| Compound | Space group | System | Functional | Remark | Result |
|---|---|---|---|---|---|
| C40 NbSi2 | - | (0001)-oriented surface, slab thickness = 11.0 Å | DFT-PBEsol | - | average DOS within approximately ±0.2 eV of the Fermi level 0.752 states/eV per atom |
| V2MoAu | P4/nmm | (101)-oriented surface, slab thickness = 9.0 Å | DFT-PBEsol | - | average DOS within approximately ±0.2 eV of the Fermi level 1.107 states/eV per atom |
| RhPdO2 delafossite | - | (10-10)-oriented surface, slab thickness = 5.2 Å | HISS | - | average DOS within approximately ±0.2 eV of the Fermi level 0.239 states/eV per atom |
| CoNiInSb | P21 | (001)-oriented surface, slab thickness = 15.3 Å | HSE12s+SOC | - | average DOS within approximately ±0.2 eV of the Fermi level 0.317 states/eV per atom |
| Pd6Ag2B | Fm-3m | - | HSE12s | - | average DOS within approximately ±0.2 eV of the Fermi level 0.214 states/eV per atom |
| Rb2KAs | P63/mmc | - | DFT (LDA) | - | average DOS within approximately ±0.2 eV of the Fermi level 0.636 states/eV per atom |
| TaPt5 | C2/m | - | hybrid DFT (HSE06) | - | average DOS within approximately ±0.2 eV of the Fermi level 0.436 states/eV per atom |
| Ag4Cu | P4/mmm | - | SOGGA | - | average DOS within approximately ±0.2 eV of the Fermi level 0.286 states/eV per atom |
| Nb2O3 | C2/c | - | r2SCAN+D3(BJ)-ATM | - | average DOS within approximately ±0.2 eV of the Fermi level 0.232 states/eV per atom |
| Zr2InAl | I-4m2 | (100) surface, 4.1 Å film | r2SCAN+D3(BJ)-ATM | - | average DOS within approximately ±0.2 eV of the Fermi level 0.692 states/eV per atom |
| TaSn | - | (001) film, about 11 Å thick, with Ga for the outermost Sn | hybrid DFT (HSE06) | - | average DOS within approximately ±0.2 eV of the Fermi level 0.394 states/eV per atom |
| Sr4Mg3 | - | (110) film, t ≈ 9 Å, outermost Mg atoms replaced with Ca | DFT (LDA) | - | average DOS within approximately ±0.2 eV of the Fermi level 1.064 states/eV per atom |
| PtAuBi2 | R-3m | (11-20)-oriented surface, slab thickness = 6.0 Å | HLE17 | - | average DOS within approximately ±0.2 eV of the Fermi level 0.562 states/eV per atom |
| Y2Ni2Cu3 | C2/m | (100) surface, 8.8 Å film | DFT (r2SCAN) | - | average DOS within approximately ±0.2 eV of the Fermi level 0.551 states/eV per atom |
| LaIrIn4 | Pmma | (001)-oriented surface, slab thickness = 7.4 Å | SOGGA | - | average DOS within approximately ±0.2 eV of the Fermi level 0.683 states/eV per atom |
| Ni3Sn2 | R-3m | (10-11)-oriented surface, slab thickness = 4.4 Å | r2SCAN+rVV10 | - | average DOS within approximately ±0.2 eV of the Fermi level 1.039 states/eV per atom |
| 1T'-WTe2 | P21/m | sheet, 4 layers thick | optB88-vdW | - | average DOS within approximately ±0.2 eV of the Fermi level 0.187 states/eV per atom |
| CrIrGa2 | Fm-3m | (110) surface, 10.7 Å film | hybrid DFT (HSE06) | - | average DOS within approximately ±0.2 eV of the Fermi level 0.253 states/eV per atom; degree of spin polarisation around E_F -1.16 %; max. atomic spin moment m_s 3.750 μ_B |
| Y3Cu2 | Cmmm | (100)-oriented surface, slab thickness = 8.9 Å | DFT (r2SCAN) | - | average DOS within approximately ±0.2 eV of the Fermi level 1.137 states/eV per atom |
| Au2Cu2Sn3Bi | P3m1 | - | DFT (r2SCAN) | - | average DOS within approximately ±0.2 eV of the Fermi level 0.387 states/eV per atom |
| NbRh8 | I4/mmm | (001)-oriented surface, slab thickness = 7.6 Å | DFT-PBEsol | - | average DOS within approximately ±0.2 eV of the Fermi level 1.550 states/eV per atom |
| Nb3V | Fm-3m | - | DFT (r2SCAN) | - | average DOS within approximately ±0.2 eV of the Fermi level 1.575 states/eV per atom; average Fermi velocity 4.593 10⁵ m/s |
| MgB2 | - | (10-11) film, t ≈ 11 Å, outermost Mg atoms replaced with Sc | DFT (LDA) | - | average DOS within approximately ±0.2 eV of the Fermi level 0.253 states/eV per atom |
| Nb2Se | P4/nmm | sheet, 2 layers thick | DFT (r2SCAN) | - | average DOS within approximately ±0.2 eV of the Fermi level 0.586 states/eV per atom |
| B2 SmTl | - | - | LDA (VWN) | - | average DOS within approximately ±0.2 eV of the Fermi level 6.626 states/eV per atom; average Fermi velocity 0.635 10⁵ m/s; degree of spin polarisation around E_F 91.14 %; max. atomic spin moment m_s 5.705 μ_B |
| Mg4Rh3Cu | I4/mmm | (100)-oriented surface, slab thickness = 10.9 Å | HISS | - | average DOS within approximately ±0.2 eV of the Fermi level 0.207 states/eV per atom |
| Mg4La2IrRh | Amm2 | - | HSE12s | - | average DOS within approximately ±0.2 eV of the Fermi level 0.562 states/eV per atom |
| ZrTiSi | P4/nmm | - | DFT-PBEsol | - | average DOS within approximately ±0.2 eV of the Fermi level 0.850 states/eV per atom |
| Cu6Zn | R-3 | - | WC | - | average DOS within approximately ±0.2 eV of the Fermi level 0.278 states/eV per atom |
| filled beta-Mn-type Mo3Pd2N | - | (001)-oriented surface, slab thickness = 5.1 Å | r2SCAN+SOC | - | average DOS within approximately ±0.2 eV of the Fermi level 0.972 states/eV per atom |
| ordered Mg0.5Zn0.5Zr2 | P4/mmm | (110)-oriented surface, slab thickness = 6.6 Å | DFT (r2SCAN) | - | average DOS within approximately ±0.2 eV of the Fermi level 1.221 states/eV per atom |
| LaCo2P2 | P4/nmm | (100) surface, 8.0 Å film | DFT-PBEsol | doubtful | average DOS within approximately ±0.2 eV of the Fermi level 0.591 states/eV per atom; max. atomic spin moment m_s 0.000 μ_B |